Task: estimate the r²SCAN result for tetragonal FeAuNi (space group I4mm).
Answer: density of states within about 0.2 eV of the Fermi level 0.820 states/eV per atom, mean Fermi velocity 3.461 10⁵ m/s, spin polarisation near the Fermi level -67.05 %, shear modulus (Hill average) 47.54 GPa, Young's modulus (Hill average) 130.7 GPa and elastic constant C11 231.0 GPa